First-principles data

Crystal; Symmetry; System; Method; Result
scandium zirconium nitride Sc3ZrN4; Pm-3m; (100) surface; DFT (r2SCAN); surface energy per unit area 1.47 J/m2
Sc2GeO5; C2/c; (001) surface; DFT (r2SCAN); surface energy per unit area 1.13 J/m2
wurtzite-stannite Cu2CdSiS4; -; (010) surface; r2SCAN+rVV10; "semi-local DFT electron affinity (EA) 3.78 eV; semilocal IP 5.24 eV"
sodium indium bromide NaInBr4; P2_12_12_1; -; DFT (r2SCAN); "density 3.80 g/cm³; E_hull (compound itself excluded from the hull) 23 meV per atom; cohesion energy 2.73 eV atom⁻¹"